Calculations on Fr2Ni3S4(110) (space group Fmmm) (10.1 Å thick film) with HISS yield a net magnetic moment of 0.11 μB per atom.

Calculations on FeRh5Pt4(110) (space group P4/mmm) (7.7 Å thick film) with r²SCAN (remark: not the ground state) yield a net magnetic moment of 0.60 μB per atom.